Calculated properties

Formula & Space group & Case & Theory & Remark & Result \\
\hline
VIrGa & P$\bar{6}$2m & (10$\bar{1}$0) slab, 6.2-Å-thick slab & HSE06 & - & magnetic moment per atom 0.61 μ_B/atom \\
LiAg$_{2}$BiCl$_{6}$ & R3 & neutral Ag vacancy defect (site 2 of 2), 30-atom supercell & r²SCAN & - & mean radial shift ⟨Δr⟩ of the defect's first neighbours (negative if inward) 0.017 Å; largest host-atom relaxation distance 0.312 Å \\
In$_{8}$TeS$_{2}$Se$_{5}$ & - & neutral In vacancy defect (site 1 of 8) in a sheet, 32-atom supercell & r²SCAN & - & computed largest E$_{g}$ near the Fermi energy 0.816 eV; computed gap between the highest occupied and lowest unoccupied levels 0.000 eV \\
Y$_{2}$TaNbSi$_{2}$ & P$\bar{4}$m2 & neutral Nb self-interstitial, 24-atom cell, chemical potentials of the pure elements & r2SCAN+SOC & doubtful: it includes the strain energy of another functional's geometry & formation energy 4.35 eV \\
Mn$_{3}$Sb & - & (111) film, approx. thickness 9 Å, Ni instead of the outermost Mn & PBEsol+DMFT & - & largest paramagnetic-state d-shell local moment at long times 2.649 μB; largest unscreened (instantaneous) d-shell local moment 3.056 μB \\
MoSi2-type Au$_{2}$Al & I4/mmm & Pb on the Al site, site fraction 1/9 & r²SCAN & - & DOS near E$_{F}$ (about ±0.4 eV) 0.269 states/eV per atom \\
BiGaO$_{3}$ & Pmc2$_{1}$ & - & HSE06 & - & computed band gap E$_{g}$ 3.66 eV \\
RhIn$_{5}$ & Pmma & neutral interstitial N atom, Rh-rich environment, 24 atoms per supercell & r2SCAN+SOC & doubtful: it includes the strain energy of another functional's geometry & formation energy 1.10 eV \\